Computed values

compound  space group  case  method  remark  result
β-Si₃N₄  -  C–Ti defect pair (C_Si–Ti_Si), charge -3, spin 1/2, about C1 symmetry, nucleus: N with 1 C at 1.43 Å, 1 Si at 1.70 Å and 1 Ti at 1.91 Å, 1.91 Å from the atom with the most spin  r²SCAN on HSE06 geometries  in a test radical the isotropic part was over 25% off the all-electron value  isotropic ¹⁴N hyperfine coupling a -6.26 MHz; axial ¹⁴N hyperfine coupling b (A∥ = a + 2b) -0.81 MHz
hydroxylated bixbyite In₂O₃(111) with 3.4 bridging OH per nm²  -  etch step *In + *OH + HBr(g) → *In-Br + H2O(g) (HBr turning OH into H2O), A_cell = 1.78 nm²  r²SCAN+rVV10  -  highest occupied level of the slab (before the step, relative to vacuum) -5.78 eV; lowest unoccupied level of the slab (before the step, relative to vacuum) -4.04 eV; highest occupied level of the slab (after the step, with any gaseous product gone, relative to vacuum) -6.04 eV; lowest unoccupied level of the slab (after the step, with any gaseous product gone, relative to vacuum) -4.32 eV
wurtzite AlN  -  O–Ti defect pair (O_N–Ti_Al), charge -1, spin 3/2, about C1 symmetry, nucleus: Al with 3 N at 1.90 to 1.95 Å and 1 O at 1.91 Å, 2.85 Å from the atom with the most spin  DD-PBE0 on HSE06 geometries  -  quadrupole coupling eQVzz/h of ²⁷Al 6.07 MHz; net spin on the atom (in its Voronoi cell) 0.211 electrons
free-standing ZrO₂ slab (parent phase: polar orthorhombic Pca21, orientation: (101), cation layers: 8)  -  substitutional N (positive side) and F (negative side) on O sites, 1 of each per 37 Å², polar c-axis  one-shot HSE06 on r²SCAN+rVV10 orbitals and geometries  not checked against measurements; the bare film is only metastable  energy change from the bare film (per pair of charges put on the faces, taking up HF and NH3 and giving off H2O, negative if favorable) -0.570 eV; change in ionisation energy from the bare film (from the bulk band edge, mean of both faces) 0.16 eV
a single Ni adatom on bare Si(100), with buckled dimers (p(2×2))  -  unreacted with the surface  r²SCAN+rVV10  this method missed its lab check; may include a change of the surface itself; an atom lies within the surface  binding energy against the free atom (positive if bound) 5.35 eV
non-crystalline In-Ga oxide of metal composition In:Ga = 1:2  -  In atom (bonded to 5 O; to 6 O without the defect; 2.34 Å from the defect) at an O vacancy (charge 0; the missing O was bonded to 2 In and 1 Ga; nearest metals Ga at 1.5 Å, In at 1.8 Å, In at 2.3 Å, Ga at 3.4 Å and Ga at 3.4 Å)  HSE06 on r²SCAN geometries  such values missed their lab check, which had only other elements; a learned potential made the glass  quadrupole coupling C_Q of ¹¹⁵In 364 MHz
substitutional H on an O site in amorphous indium lanthanum oxide (In/La = 5/1)  -  site-averaged  HSE06  a learned potential made the glass; not checked against measurements  reaction energy per H of filling the vacancy from H2 gas (negative if favourable) (charge 0 when empty and +1 when filled, Fermi level at the conduction band minimum) -0.26 eV; reaction energy per H of filling the vacancy from H2 gas (negative if favourable) (charge +2 when empty and +1 when filled, Fermi level at the conduction band minimum) -0.19 eV
non-crystalline Ga-Zn oxide of metal composition Ga:Zn = 1:5  -  O atom (bonded to 1 Ga and 2 Zn; 1.90 Å from the defect) at interstitial H (charge +1; as a hydroxyl; nearest metals Zn at 2.4 Å, Zn at 2.5 Å, Zn at 2.6 Å, Zn at 2.6 Å and Ga at 2.8 Å)  r2SCAN  not checked against measurements; a learned potential made the glass; without the cell's charged background, about 0.2 eV higher per unit of positive charge; with the core hole its sign may differ  initial-state O 1s binding-energy shift (relative to its element's mean in the defect-free film) 0.88 eV; initial-state O 1s binding-energy shift (relative to the same atom without the defect) 0.62 eV
the reaction CO* → C* + O* on Si-terminated NiSi2(111) precovered with 15.6 Si per nm²  -  1.15 nm² cell  rev-vdW-DF2  not checked against measurements; the surface itself rearranges; an adsorbed state may be short-lived  reaction energy (each species adsorbed separately) -0.37 eV
WC  P6̄m2  Au diffusion via vacancies, W-site substitutional–vacancy pair, vacancy also on the W site  RPBE on r²SCAN geometries  not checked against measurements; activation energies built on it missed their lab check  migration barrier (within the (001) plane) 4.15 eV; upper bound on the migration barrier (in all three dimensions) 4.52 eV; top of the highest hop in which the guest moves (above the lowest guest-vacancy pair) 2.98 eV
bare TiN(111), ending in Ti  -  recoil ejection of N from the surface, T = 0 K, cell area A = 0.93 nm², E_recoil = 9.892 eV, outward and ⊥ surface, N bound to 6 substrate Ti atoms, height −1.14 Å relative to the topmost atom, single trajectory  r²SCAN molecular dynamics  -  greatest force pulling the N back 5.08 eV/Å; rise of the N at the greatest force 2.78 Å; angle of its flight from the normal (as the N comes clear) 4 degrees; kinetic energy of its lateral motion (as the N comes clear) 0.00 eV; kinetic energy of the slab (as the N comes clear) 0.26 eV; largest displacement in the slab (as the N comes clear) 0.27 Å
grain-boundary diffusion of O in the bcc W Σ13 (510)[001] symmetric tilt boundary  -  -  r2SCAN  this method missed its lab check  energy of the substitutional O above the most stable state of O there 2.00 eV; energy of the interstitial O above the most stable state of O there 0.00 eV